Calculated properties

At the r2SCAN meta-GGA level, V_Fe (q = 0) in tetragonal La2FeAlO6 (space group I4/m, no. 87) (40-atom cell, from the pure elements) (remark: not the ground state; doubtful) shows a defect formation energy of 5.89 eV.

According to HISS, ZrAg2Sn (space group Fm-3m) has a volume of 19.6 Å³ per atom.

At the DFT (PBEsol) level, Ag_Al (q = 0) in trigonal La3AgAl3Ge2 (space group P31m, no. 157) (27-atom cell) shows a density of states within about 0.4 eV of the Fermi level of 0.473 states/eV per atom.

According to r2SCAN meta-GGA, Sb_Ge in tetragonal CdIn2GeAs4 (space group I-42m, no. 121) (1 in 4) has a lattice constant a of 6.089 Å, a lattice constant c of 11.87 Å, a mean distance from the doped site to its 4 nearest neighbours of 2.673 Å and a change in volume per atom of 2.362 %.

At the DFT (PBEsol) level, rhombohedral Sc4Pt2AuAg (space group R-3m, no. 166) shows an elastic constant C33 of 182.1 GPa, an elastic constant C44 of 32.02 GPa, a Poisson's ratio (Hill average) of 0.368, a longitudinal speed of sound in a polycrystal of 4.190 km/s, a transverse speed of sound in a polycrystal of 1.916 km/s and an elastic Debye temperature of 244.8 K.

At the DFT (PBEsol) level, I_Se (site 3 of 3) in triclinic Tl2SiSe3 (space group P-1, no. 2) (5.56% I) shows a calculated widest gap near the Fermi level of 1.029 eV and a calculated gap between filled and empty levels of 0.000 eV. Experimentally, undoped Tl2SiSe3 (phase not stated) has a band gap of 2.1 eV.

According to HSE06 hybrid DFT, trigonal AuNiBi2 (10-10) (space group P-3m1, no. 164) (7.5 Å film) has a work function of 4.39 eV.

According to optB88-vdW, monoclinic Rb5H3Cl2 (100) (space group C2/m, no. 12) (12.5 Å film) has an electron affinity of 0.64 eV.

According to DFT (PBEsol), the (100) surface of Zn2SnGeAs4 (space group I-4) (14.4 Å film) has a calculated smallest direct gap of 0.531 eV.

At the r2SCAN meta-GGA level, V_As (q = 0) (site 2 of 2) in monoclinic Ca3Sc2HfAs6 (space group C2/m, no. 12) (36-atom cell) shows a mean outward shift of the defect site's first shell of neighbours of 0.215 Å and a largest shift of a host atom of 0.333 Å.

According to rVV10, an ultrathin sheet of monoclinic HfSbTe4 (space group C2/m, no. 12) (1 layer) has a cleavage energy of 0.42 J/m².

According to r2SCAN-L, V_Sb (q = 0) (site 3 of 4) in triclinic Ga5Al2Sb7 (space group P1, no. 1) (28-atom cell) has a calculated gap between filled and empty levels of 0.000 eV.

According to HSE06 hybrid DFT, trigonal Mo2CoNi2Si4 (11-20) (space group P-3m1, no. 164) (5.6 Å film) has a work function of 4.25 eV.

At the DFT-LDA level, Mn substituting for Sb (3-fold site) in Sb2AsS2 (space group C2/m) (1 in 12) shows a net spin moment of the cell of 4 μB and a largest spin moment on one atom of 3.975 μB.

According to PET-MAD-S 1.6 (machine-learned potential), monoclinic Fr4HgAsP (space group P21/m, no. 11) has an energy of formation of -0.44 eV per atom.

At the r2SCAN meta-GGA level, In substituting for Ti in ε-Ti2N (space group P42/mnm) (1 in 16) shows a density of states within about 0.4 eV of the Fermi level of 0.512 states/eV per atom.

At the PBEsol+SOC level, the (110) surface of USb (space group Pm-3m) (15.6 Å film) shows a density of states within about 0.2 eV of the Fermi level of 2.541 states/eV per atom, a largest spin moment on one atom of 2.363 μB and a largest orbital moment on one atom, in size of 2.710 μB.

According to DFT (PBEsol), orthorhombic SrYAuSe3 (space group Cmcm, no. 63) has a bulk modulus of 53 GPa.

According to r2SCAN+rVV10, V_Fe (q = 0) in cubic NbFe4Pd (space group F-43m, no. 216) (24-atom cell) has a density of states within about 0.4 eV of the Fermi level of 0.731 states/eV per atom, a spin polarisation near the Fermi level of -45.17 %, a net spin moment of the cell of 34.12 μB and a largest spin moment on one atom of 2.770 μB.

According to HSE06 hybrid DFT, an ultrathin sheet of InSnSe3 has an electron affinity of 4.62 eV.

According to DFT (PBEsol), ScHf4Rh5 (space group P4/mmm) has a volume of 16.8 Å³ per atom.

At the rev-vdW-DF2 level, an ultrathin sheet of rhombohedral ordered GaSe0.5S0.5 (space group R3m, no. 160) (2 layers) (remark: doubtful) shows an ionization potential of 6.11 eV.

According to r2SCAN meta-GGA, V_Sb (q = 0) in orthorhombic Sc5Si2Sb (space group Fmmm, no. 69) (32-atom cell) has a mean outward shift of the defect site's first shell of neighbours of -0.002 Å and a largest shift of a host atom of 0.031 Å.

At the PBEsol+DMFT level, a neutral Nb vacancy in NbFeCo4 (space group F-43m) (24-atom cell) shows a largest lasting moment of a d shell in the paramagnet of 2.658 μB and a largest instantaneous moment of a d shell of 2.841 μB.

According to r2SCAN meta-GGA, Co_Ni (q = 0) in tetragonal RhCo2Ni (space group P4mm, no. 99) (32-atom cell) has a density of states within about 0.4 eV of the Fermi level of 0.943 states/eV per atom, a spin polarisation near the Fermi level of -59.63 %, a net spin moment of the cell of 44.41 μB and a largest spin moment on one atom of 2.051 μB.

At the HISS level, tetragonal Au2GaSb (110) (space group I-42d, no. 122) (11.2 Å film) (remark: doubtful: the cells may differ in a second way, such as a distortion that only some of them made, so their differences needn't come from the stated change) shows a work function of 4.78 eV.

According to r2SCAN meta-GGA, MgHf2S4 (space group C2/m) has a density of states within about 0.2 eV of the Fermi level of 0.377 states/eV per atom.

At the HSE12s level, trigonal LaPdSn (space group P31m, no. 157) shows a density of states within about 0.4 eV of the Fermi level of 0.299 states/eV per atom.

At the HSE06 hybrid DFT level, YScGe2 (space group Pmc21) shows a density of states within about 0.2 eV of the Fermi level of 0.363 states/eV per atom.

At the HSE06 hybrid DFT level, orthorhombic Ta3MoSi2 (space group Fmm2, no. 42) shows a density of states within about 0.4 eV of the Fermi level of 0.525 states/eV per atom.

According to rVV10, triclinic ordered CoSeBr0.75Cl0.25 (space group P1, no. 1) (remark: doubtful: it relaxed to a cell whose proportions differ from the given one's by over 8%) has a mean electron mass of 0.52 electron masses.

According to HSE06 hybrid DFT, Si4C (space group R-3m) has a density of states within about 0.2 eV of the Fermi level of 0.060 states/eV per atom.